Q: What does RPA, on RPBE's structures give for the full-Heusler AlMnCo2 (110) surface (sites: 1)?
A: The adsorption energy ΔE_ads of H at the random-phase approximation (RPA) level is -1.06 eV.

Task: estimate the r2SCAN result for Li3BaMnN3 [R-3].
Answer: heat of formation -0.70 eV per atom

Q: What does r2SCAN give for Rb3Sn4 [I-43m]?
A: The maximum local magnetic moment is 0.09 Bohr magnetons, the saturation magnetic polarisation J_s is 0.03 T, the spin polarization ratio at the Fermi energy (absolute value) is 91 % and the energy change from FM to the most stable non-FM ordering is 8 meV per magnetic atom.

Q: What does r2SCAN give for orthorhombic SnAg5Pd6 [Pmmm, orthorhombic]?
A: The net magnetization is 0.00 μB/atom.

Q: What does r2SCAN give for L12 Rh3Hf?
A: The net magnetization is 0.00 μB/atom.

Task: estimate the r2SCAN result for the tetragonal AgY5Te4 (001) surface [I4/m, tetragonal] (remark: on (001), next to Ag and Y).
Answer: r2SCAN E_act for surface dissociation of H2 (gas-phase initial state) 0.139 eV, r2SCAN H2* dissociation barrier 0.36 eV, transition-state energy E_TS for dissociative adsorption of H2 (r²SCAN) 0.14 eV and dissociative chemisorption energy of H2 with fragments on neighbouring sites at the r²SCAN level -1.16 eV

Q: What does r2SCAN+U give for Ni8Sn7Si(BO3)16 [R-3]?
A: The heat of formation is -2.23 eV per atom.

As measured, Ga2S3 (Cc) has a cohesive energy of 3.92 eV per atom (heats of formation). As measured, Ga2S3 (hexagonal) has a density of 3.7 g/cm³.
Task: estimate the r2SCAN result for tetragonal Ga2S3 [I4_1md, tetragonal] (spin polarisation off).
Answer: ρ 3.19 g/cm^3 and cohesive energy of the solid 3.68 eV per atom

Task: estimate the r2SCAN result for the (001) surface of RuBe7Ge8As16 [P1] (remark: may be polar).
Answer: surface energy 0.77 J m⁻²

Task: estimate the r2SCAN+rVV10 result for cubic GaMn3C [Pm-3m, cubic].
Answer: K_0 118 GPa

Q: What does the study of adsorption in HSE06 (starting from r2SCAN's structures) give for the rock-salt ZrN (100) surface [Fm-3m, cubic]?
A: The ΔE_ads(CO) at the HSE06 level is -0.885 eV.

Q: What does an estimate of Ce³⁺'s light (r2SCAN+U ΔSCF and a learned potential's force constants, scaled to measurement) give for monoclinic GdB2O5H [P2_1, monoclinic]?
A: The estimated Ce³⁺ 5d→4f emission energy is 3.36 eV.

Task: estimate the r2SCAN result for double perovskite NbYSr2O6.
Answer: heat of formation -3.39 eV per atom

Q: What does evGW0 give for monoclinic Ga2BaAs2 [P2_1/c, monoclinic]?
A: The theoretical energy gap is 1.89 eV.

Q: What does HSE06 give for monoclinic Ti3Sr2O8 [C2/m, monoclinic]?
A: The theoretical smallest valence-to-conduction band separation at the same k-point is 4.67 eV and the theoretical SOC-corrected band gap is 4.49 eV.

Q: What does r2SCAN give for a neutral vacant Al site (Va(Al)) in tetragonal Al2GeTe [I-42d, tetragonal]?
A: The vacancy-induced change in total magnetic moment is 1 Bohr magnetons.

Q: What does r2SCAN give for interstitial P (P(i)) in rhombohedral Al4Hf2C5 [R-3m, rhombohedral]?
A: The change in cell volume induced by one extra phosphorus atom is -0.4 Å3 and the total magnetic moment of the cell with one extra P atom relative to the pristine cell is 0.00 Bohr magnetons.

Q: What does r2SCAN give for rhombohedral Hf32C16N [R-3m, rhombohedral] (spin polarisation off)?
A: The cell volume per atom is 16.0 Å^3/atom.

Q: What does r2SCAN give for the hexagonal Ga2Rh3La (10-11) surface [P6/mmm, hexagonal]?
A: The surface energy is 1.71 J m⁻².

Task: estimate the RPBE result for the rhombohedral Co2Fe2Ge (10-110) surface [R-3m, rhombohedral] (slab: large).
Answer: DFT-RPBE adsorption energy E_ads of H -0.57 eV, DFT-RPBE adsorption energy E_ads of N -0.81 eV and hydrogen adsorption energy minus nitrogen adsorption energy calculated with the RPBE functional 0.236 eV

Q: What does HSE06+D3 give for tetragonal CaAs2F12 [P-4m2, tetragonal]?
A: The theoretical smallest valence-to-conduction band separation at the same k-point is 8.24 eV, the theoretical SOC-corrected band gap is 8.22 eV, the ρ is 3.22 g/cm^3 and the energy above the convex hull of competing phases is 46 meV atom⁻¹.

Task: estimate the r2SCAN result for monoclinic La2SiO5 [P2_1/c, monoclinic].
Answer: energy cost of the most favourable interchange of two atoms of different species 4.80 eV

Q: What does HSE06 give for monoclinic Zn2P2Se6 [C2/m, monoclinic]?
A: The theoretical smallest valence-to-conduction band separation at the same k-point is 2.55 eV.

Task: estimate the PBEsol result for monoclinic NiCa2Ge2 [C2/m, monoclinic].
Answer: modulus of rigidity 38 GPa and Young's modulus 96 GPa